DFT results

When a pair of neutral Ni and Re atoms in vacuum (lowest electronic state found, the interaction energy over the bare nuclei's repulsion) is calculated with scalar-relativistic r²SCAN (remark: not checked against measurements; lacks spin-orbit coupling, which matters here), the ratio of the interatomic potential to the unscreened nuclear Coulomb repulsion at 1 Å is 0.00458, the ratio of the interatomic potential to the unscreened nuclear Coulomb repulsion at 1.1 Å is 0.00300, the ratio of the interatomic potential to the unscreened nuclear Coulomb repulsion at 1.2 Å is 0.00194, the ratio of the interatomic potential to the unscreened nuclear Coulomb repulsion at 1.3 Å is 0.00124, the ratio of the interatomic potential to the unscreened nuclear Coulomb repulsion at 1.4 Å is 0.000771 and the ratio of the interatomic potential to the unscreened nuclear Coulomb repulsion at 1.5 Å is 0.000442. We ran CCSD(T)//ωB97X-D3(BJ) on the gas-phase dissociative electron attachment e⁻ + AlMe2(NSi2H6) → AlMe2⁻ + NSi2H6 (remark: not checked against measurements) and found that its 0 K thermochemical threshold energy is 4.07 eV. When Pca2₁ ZrO2 with Sc on 6.25% and Ta on 6.25% of the cation sites (stress-free, one quasi-random Zr28Sc2Ta2O64 cell, lowest unconstrained path found for polarization reversal in 32 formula units) is calculated with GGA-PBEsol (remark: not checked against measurements), the ΔE_sw (switching barrier) is 41.2 meV per formula unit. When vacant O site in amorphous In–Ga–Zn oxide (In:Ga:Zn = 10:1:1) (mean over samples) is calculated with DD-PBE0 (remark: a learned potential made the glass; not checked against measurements; some of its traps are shallow in r2SCAN, and may ionise in a larger cell), the +2/0 transition level depth below the conduction band edge, from the global-minimum site of each charge state is -0.27 eV. When an O atom (bonded to 3 Ga; 3.09 Å from the defect) at an O vacancy holding one H (charge -1; as H on metal; the missing O was bonded to 2 In, 1 Ga and 1 Zn; nearest metals In at 1.3 Å, In at 2.1 Å, Ga at 2.3 Å, Zn at 2.7 Å and Ga at 3.4 Å) in a-InGaZnO4 cooled at a rate of 3 × 10¹² K/s is calculated with r²SCAN (remark: not checked against measurements; a learned potential made the glass; metals trap two of the electrons, and in HSE06 such forms are almost never as stable as charge +1; without the cell's charged background, about 0.2 eV higher per unit of positive charge; with the core hole its sign may differ), the initial-state O 1s core-level binding energy shift relative to the O average in the defect-free film is 0.47 eV and the O 1s BE shift (initial state only, same atom, defective minus pristine) is 0.35 eV. We ran transition-state theory on optB88-vdW//r²SCAN+rVV10 on the reaction AlMe2(OiPr) → C5H12AlO* + H* (by C-H scission; AlMe2(OiPr) = isopropoxodimethylaluminium) on pristine Co(0001) (0.84 nm² cell, gas at 10 Pa) (remark: r2SCAN+rVV10 missed its lab check on sticking probabilities; with estimated vibrations) and found that its Arrhenius parameter E_a for the rate constant from the adsorbed state at 250 °C is 0.40 eV, its log k (base 10, k in s⁻¹) for the surface reaction from the adsorbed state at 250 °C is 8.2, its log k_b (base 10, backward reaction, s⁻¹) at 250 °C is 3.9 and its log10 of the reactive sticking coefficient at 250 °C is 0.0. We ran transition-state theory with Eckart tunneling on ωB97M-V//ωB97X-D3(BJ) on WF6 + Zn(C2H5)2 → W(C2H5)F5 + Zn(C2H5)F (gas-phase ligand exchange) (remark: not checked against measurements) and found that its log10 of the ratio of reaction rate to collision rate at 100 °C in the high-pressure limit is -13.9, its log10 of the ratio of reaction rate to collision rate at 200 °C in the high-pressure limit is -12.2, its log10 of the ratio of reaction rate to collision rate at 300 °C in the high-pressure limit is -11.0 and its log10 of the ratio of reaction rate to collision rate at 400 °C in the high-pressure limit is -10.2. When SiF2 adsorbed on Si-terminated PtSi(011) (axes b < a < c) is calculated with rev-vdW-DF2, the nearest surface Pt distance from adsorbate Si is 2.44 Å, the minimum Si-Si bond length between adsorbate and surface is 2.45 Å and the r(F–Si) within the adsorbate is 1.61 Å. We ran ωB97M-V//ωB97X-D3(BJ) on the gas-phase reaction MoCl5 + Si(NH2)4 → Mo(NH2)Cl4 + SiCl(NH2)3 (second reactant: a molecular model of an amino group; surface modeled: silicon nitride) (remark: not checked against measurements; a lower saddle may exist) and found that its enthalpy of activation at 298 K (doublet pathway, from separated reactants) is -7.1 kJ mol⁻¹. We ran ωB97M-V//ωB97X-D3(BJ) on the SiH2 + H channel of gas-phase SiH3 dissociation (remark: not checked against measurements) and found that its BDE at 0 K is 2.81 eV. When the reaction SiCl2(g) + H* → SiHCl2* (insertion in a surface bond) at a surface Ge atom on Ge(001)-(2×1):H (2.56 nm² cell) is calculated with rev-vdW-DF2//r²SCAN+rVV10 (remark: not checked against measurements), the transition-state energy relative to the adsorbed state is 0.66 eV, the TS energy vs. separated reactants is 0.03 eV, the energy barrier of the reverse step is 1.89 eV and the overall energy barrier (largest rise from any state to a later one) is 0.66 eV. When cleavage on the (111) plane of NaCl (sodium chloride) (Fm-3m, cubic) (cut between atomic planes 1.62 Å apart, with Na outermost on one side and Cl on the other) is calculated with PBEsol on rescaled r²SCAN geometries (remark: not checked against measurements; may be of another magnetic state), the ideal cleavage strength (rigid separation, estimated at the opening where the r2SCAN stress peaks) is 11.5 GPa. When the reaction Ru(cymene)(chd)* → Ru(cyclo[CH2CHCHCHCHCH])(cymene)* + H* on Ru(0001) precovered with 10.1 H per nm² (1.59 nm² cell, chd: 1,3-cyclohexadiene, cymene: p-cymene) is calculated with rev-vdW-DF2 (remark: the search may have missed a lower arrangement of the layer), the breaking C-H bond distance at the TS is 1.56 Å, the abs(ν_imag) at the TS, rigid slab is 926 cm-1, the transition-state net Bader charge of the adsorbate is 0.07 e and the ZPE correction to E_a,fwd is -0.12 eV. We ran r²SCAN-D4//ωB97X-D3(BJ) on the gas-phase electron-impact dissociative ionization e + WF4(OH) → WF4⁺ + OH + 2e (remark: not checked against measurements) and found that its 0 K thermochemical threshold energy is 12.82 eV. When the hcp Ru(0001) / 4 atomic planes of fcc Ir(111) / hcp Ru(0001) junction (listed from the bottom up, strained by up to 0.4%, close-packed rows parallel) is calculated with LAK + Landauer transport (remark: the same calculation in r2SCAN missed its lab check on sharp joins of pure metals; an idealized interface), the Sharvin-corrected specific resistance is 0.315 fΩ m², the mean electron reflectance is 34.4 % and the specific Landauer conductance (per unit area) is 1.091 ×10¹⁵ S/m². We ran one-shot HSE06 on r²SCAN+rVV10 orbitals and geometries on an unsupported 12-cation-layer (001) slab cleaved from ferroelectric o-HfO2 (Pca21) (polar axis c, 1×2 cell, with 1 × (O²⁻ added on the positive face and O²⁻ taken off on the negative face) per 52 Å² cell) (remark: not checked against measurements) and found that its specific surface energy (mean of both faces) is 1.90 J/m², its energy difference E − E_m (m: bulk monoclinic P21/c phase) is 330.1 meV per cation and its relative energy of the parent bulk polymorph, referenced to bulk monoclinic P21/c is 71.9 meV per cation. We ran transition-state theory on optB88-vdW//r²SCAN+rVV10 (no better than guessing on published processes) on the initial uptake of bis(cyclopentadienyl)dimethylhafnium after the inhibitor (dimethylamino)trimethylsilane (100 Pa; a full layer wherever it stays) on W(110) (bare) against a-Si3N4 terminated by NH2 at 4.3 per nm² and NH at 4.3 per nm² (precursor at 10 Pa) (remark: r2SCAN+rVV10 missed its lab check on sticking probabilities; first steps on ideal surfaces, not a film's selectivity; one patch of a glass that a learned potential made; the limits are for a further step that takes 1 s or no time; the slab has a lower form; this approach missed its lab check on selectivity; uptake on W(110) is rough) and found that its lower bound on log10 of the ratio of uptake rates, W(110) to Si3N4, at 250 °C is -11.7, its lower bound on log10 of the ratio of uptake rates, W(110) to Si3N4, at 350 °C is -11.6, its upper limit of log10 of the uptake rate on W(110) over that on Si3N4 at 250 °C is -9.9 and its upper limit of log10 of the uptake rate on W(110) over that on Si3N4 at 350 °C is -8.4. We ran r²SCAN+rVV10 on monoclinic (P21/c) Hf0.5Zr0.5O2 with W on 12.5% of the cation sites and compensating vacancies on 6.25% of the cation sites (stress-free, one quasi-random Zr14Hf12W4O64 cell) and found that its effective coordination number (ECN) of O is 3.0 and its average bond length of O is 2.086 Å. We ran PBEsol on r²SCAN+rVV10 geometries on rutile TiO2 ((110) film clamped to the lattice of RhO2, space group Cmm2, the ideal rutile cell's axes a ≤ b) (remark: this method missed its lab check) and found that its ε_∞,aa is 7.58, its optical dielectric constant along the b axis is 7.58 and its optical dielectric constant along the c axis is 8.14. We ran rev-vdW-DF2 on r²SCAN+rVV10 geometries on the reaction Si-CH3 + HF → Si-F + CH4 of one molecule with one Si-CH3 bond in Si36N22C28H54 model of a-SiCN:H at 39 at% H (at one 1.87 Å bond picked as typical, with the attacked Si bonded to 2 N and 2 C, and the leaving C to 3 H and 1 Si at angles of 107°, 111° and 115° to the bond) (remark: barely checked against measurements; the glass is a bond-switching model; probably about 0.2 eV too low, to judge by coupled cluster on molecules) and found that its E(TS) − E(free molecule) − E(empty glass) is 1.53 eV and its activation energy relative to the molecule's lowest-energy state next to the bond is 1.17 eV. When the gas-phase dissociation SiCl3(StBu) → SiCl3 + StBu is calculated with ωB97M-V//ωB97X-D3(BJ) (remark: not checked against measurements), the BDE at 0 K is 3.80 eV. When the gas-phase dissociation AlF3(NCMe) → AlF2(NCMe) + F (NCMe: acetonitrile) is calculated with PBE0-D3(BJ)//ωB97X-D3(BJ) (remark: not checked against measurements), the BDE at 0 K is 6.87 eV. We ran LDA on antipolar o-Hf0.5Zr0.5O2 (Pbca) doped with 6.25 cat.% Y and with F on 3.12% of the anion sites (stress-free, one quasi-random Hf15Zr15Y2O62F2 cell) (remark: not checked against measurements) and found that its smallest of the three pseudocubic lattice parameters is 4.985 Å, its intermediate edge length of the pseudocubic cell is 5.040 Å and its longest pseudocubic axis is 5.209 Å. We ran r²SCAN on the Σ43 (335)[1-10] symmetric tilt grain boundary in rock-salt MgO and found that its r_max of interstitial sites (site centre to nearest nucleus) is 2.07 Å. We ran ωB97M-V//ωB97X-D3(BJ) on the gas-phase dissociation SiMe(NCO) → Si(NCO) + CH3 (remark: not checked against measurements) and found that its BDE at 0 K is 3.18 eV. When a recoiling N atom in Si3N4 (silicon nitride) (β-Si3N4 structure, on a threefold axis, bonded to 3 Si, 182-atom cell at 0 K, kicked about 3° off [11-20], 22° from pointing at a bonded neighbour, on a line that passes 0.2 Å from the N atom 4.8 Å ahead, one trajectory after a recoil of 32.6 eV) is calculated with r²SCAN molecular dynamics, the distance of the primary knock-on atom (PKA) from its initial position at 2.66 fs is 0.54 Å, the distance of the primary knock-on atom (PKA) from its initial position at 3.75 fs is 0.72 Å, the distance of the primary knock-on atom (PKA) from its initial position at 5.65 fs is 0.90 Å, the distance of the primary knock-on atom (PKA) from its initial position at 8.23 fs is 1.06 Å, the distance of the primary knock-on atom (PKA) from its initial position at 11.82 fs is 1.30 Å and the distance of the primary knock-on atom (PKA) from its initial position at 18.07 fs is 1.83 Å. When the gas-phase reaction Si(CH3)2(N(CH3)2)2 + SiH(OSiH3)3 → Si(CH3)2(N(CH3)2)(Si(OSiH3)3) + HN(CH3)2 (second reactant: a molecular model of a hydride; surface modeled: silica) is calculated with PBE0-D3(BJ)//ωB97X-D3(BJ) (remark: not checked against measurements), the reaction enthalpy ΔH_r (298 K) is 63.1 kJ mol⁻¹. When solid Ni(C13H15)2 (C13H15 has SMILES CC(C)(C)[c-]1ccc2ccccc21) (molecular crystal, space group P-1, 2 formula units per primitive cell) is calculated with r²SCAN+rVV10//rev-vdW-DF2 (remark: the same calculation in rev-vdW-DF2 missed its lab check on differences between like compounds; the crystal's structure is less sure, from a coarse mesh), the sublimation energy at 0 K without ZPE is 146.2 kJ mol⁻¹ and the subl. enthalpy (298 K, ΔE_static − 2RT approximation) is 141.2 kJ mol⁻¹. When the gas-phase dissociation AlCl(OH2) → Al(OH2) + Cl is calculated with ωB97M-V//ωB97X-D3(BJ) (remark: not checked against measurements; a structure keeps a stray imaginary mode), the BDE at 0 K is 5.30 eV. When a free-standing 0.76 nm thick (10-10) film of WC (P-6m2) (6 atomic layers, unlike faces with the top one C-terminated, 300 K, current along [1-210]) is calculated with PBEsol + non-self-consistent spin-orbit coupling on rescaled r²SCAN geometries (remark: not checked against measurements; a lower magnetic state may have been missed; functionals differ widely on its moments), the ballistic conductance per unit width G/W is 11.1 G₀/nm, the Sharvin conductance per unit cross section G_Sh/A is 1.14 ×10¹⁵ S/m², the bulk-normalized ballistic conductance per area is 3.82 and the conductivity relative to bulk at the same constant relaxation time is 3.35. We ran transition-state theory on HSE06-D3(BJ)//r²SCAN+rVV10 on the reaction Ru(tmm)(CO)3 → Ru(tmm)(CO)2* + CO (Ru(tmm)(CO)3 = tricarbonyl(trimethylenemethane)ruthenium) on amorphous Ta2O5 film surface with an areal OH density of 4.7/nm² (1.27 nm² cell, gas at 10 Pa) (remark: r2SCAN+rVV10 missed its lab check on sticking probabilities; one patch of a glass that a learned potential made; the slab has a lower form) and found that its Arrhenius parameter E_a for the rate constant from the adsorbed state at 250 °C is 1.74 eV, its log k (base 10, k in s⁻¹) for the surface reaction from the adsorbed state at 250 °C is -4.0, its log k_b (base 10, backward reaction, s⁻¹) at 250 °C is 6.8 and its log10 of the reactive sticking coefficient at 250 °C is -11.8. We ran HSE06 on r²SCAN+rVV10 geometries on antipolar Pbca HfO2 co-doped with 6.25% Y and 3.12% Ti on the cation sublattice and charge-compensated by 1.56% vacancies on the O sublattice (stress-free, one quasi-random Hf29Y2TiO63 cell) (remark: not checked against measurements) and found that its calculated E_gap (counting any defect levels) is 4.89 eV.